Calculated properties

Compound	Space group	System	Method	Bulk modulus K [GPa]
Al13C2	R-3m, rhombohedral	-	HISS	75
TaTi5C2	Pm	-	PET-OMat-S (machine-learned potential)	143
HfH2Te2	C2/m	-	r2SCAN+D3(BJ)	12
Hf4Pd	I4/mmm	-	MACE-MPA-0 (machine-learned potential)	122
Ni5GeAs	P4/mmm, tetragonal	-	PET-OMat-S (machine-learned potential)	174
CuPdAu7	P-31m	-	EAM (force field)	167
NaAgSe	Cmme	-	N12	24
Nb8Cu	I4/mmm	-	PET-OMat-S (machine-learned potential)	170
B19 WIr	Pmma, orthorhombic	-	PET-OMat-S (machine-learned potential)	314
Bi2CN2O2	P63/mmc, hexagonal	-	DFT (r2SCAN)	107
ordered Mg0.2Zn0.8S0.6Se0.4	I-4m2, tetragonal	cell parameters taken from CdZn4S3Se2	PET-MAD-S 1.6 (machine-learned potential)	60
MoPt3	R-3m	-	EAM (force field)	233